First-principles data

Compound & System & Functional & Remark & Overall mean magnitude of the ⁶⁷Zn NMR quadrupolar coupling C_Q [MHz] & Average magnitude of C_Q(⁶⁷Zn) for the 9 Zn atoms bonded to 4 O [MHz] & Average magnitude of C_Q(⁶⁷Zn) for the 3 Zn atoms bonded to 5 O [MHz] \\
\hline
amorphous InGaZnO_x (In/Ga/Zn molar ratio 4/1/1) & 12 Zn atoms, defect-free, quenched sample 6 & r2SCAN & such values missed their lab check; a learned potential made the glass & 19.9 & 20.8 & 17.4 \\